First-principles data

Cu(111) (clean surface), inhibitor layer of 3-hexyne (bound by hexyne → C6H9* + ½ H2), supercell area 1.48 nm², surface density 0.7 molecules per nm² / r²SCAN+rVV10 / electron work function 4.24 eV
H-terminated Si(001)-(2×1), reaction SnCl4(g) + H* → SnCl3* + HCl(g) (exchange with a surface group; the two bonds swap partners) at a surface Ge atom next to Ge, slab model with a 2.36 nm² lateral cell / r²SCAN+rVV10 (remark: other bonds change too) / difference in zero-point energy between the transition state and the adsorbed state -0.06 eV / zero-point energy correction to the transition-state energy relative to the separated reactants -0.04 eV / difference in zero-point energy between the separated products and the separated reactants (products minus reactants) -0.04 eV
baddeleyite-type HfO₂, tin-nitrogen pair (Sn_Hf–N_O), q = -1, 4-fold coordinated O site, host O–Hf bond lengths 2.14–2.25 Å / r²SCAN / q_Bader(O) for one atom 2.3 Å from the defect center -1.34 e / O Bader charge (mean of 2 atoms, 2.4 Å from defect centre) -1.32 e / q_Bader(Hf) for one atom 2.6 Å from the defect center 2.60 e / O Bader charge (mean of 2 atoms, 2.7 Å from defect centre) -1.33 e / q_Bader(Hf) for one atom 2.8 Å from the defect center 2.61 e / q_Bader(Hf) for one atom 3.0 Å from the defect center 2.62 e
amorphous SiO₂ with 4.1 OH groups per square nanometer, reaction O-H* + (O)2SiHCl* → (O)3SiH* + HCl (later ligand exchange; following O-H* + SiHCl3 → O-SiHCl2* + HCl and then O-H* + O-SiHCl2* → (O)2SiHCl* + HCl; the grafted Si is bonded to two O of the surface), slab model with a 1.45 nm² lateral cell / RPBE//r²SCAN+rVV10 (remark: r2SCAN+rVV10 missed its lab check on barriers; may be largely strain; one patch of a glass that a learned potential made) / ΔE‡ 2.36 eV / reverse reaction barrier relative to the adsorbed product state 0.51 eV
CaIn in Pm3̄m, r2SCAN-relaxed structure / r²SCAN (remark: the lattice has imaginary phonons at 295 K in one or more functionals) / mean Fermi velocity v_F 10.4 ×10⁵ m/s
amorphous InGaZnO4, In atom (bonded to 5 O and 1 H; to 5 O without the defect; 2.39 Å from the defect) at an O vacancy holding two H (charge +2; as one H on metal and a hydroxyl; the missing O was bonded to 1 In, 1 Ga and 1 Zn; nearest metals Ga at 1.8 Å, In at 2.4 Å, Zn at 2.5 Å, Zn at 3.0 Å and Ga at 3.6 Å) / LAK on r²SCAN geometries (remark: such values missed their lab check, which had only other elements; a learned potential made the glass) / ¹¹⁵In NMR quadrupolar coupling parameter C_Q -321 MHz
Si dangling bond (backed by two N and one O) with added OH near the interface of Si4O5N2 on Si(001), 4.1 Å deep in a-Si₄O₅N₂, measured from interface 1 / HISS (remark: one site in one model; the site was built around H, so may be tight; a lower structure may be missing; not checked against measurements) / E_b (positive if bound) relative to an isolated OH radical at fixed charge 0 4.24 eV / binding energy (positive if bound) relative to a free OH radical (Fermi level at the VBM of Si) 4.18 eV / binding energy (positive if bound) relative to a free OH radical (Fermi level at mid-gap of Si) 4.24 eV / binding energy (positive if bound) relative to a free OH radical (Fermi level at the CBM of Si) 4.24 eV
La in place of Hf paired with a vacancy of O at the 180° domain wall on (110) in polar orthorhombic (Pca21) Hf0.5Zr0.5O2, with the tetragonal pattern reversed and the polar layers in register, cations ordered in planes that alternate along c, charge +1, defect at (0, 0, 0) and (0.25, -0.25, 0.25) of the non-polar parent's cell, 3-fold O site, one defect per 74 Å² of wall, wall moving with oxygen crossing the cation plane / HSE06 on r²SCAN+rVV10 geometries (remark: not checked against measurements; depends on the cell's width) / E_b of the pristine domain wall (same wall area) 0.283 eV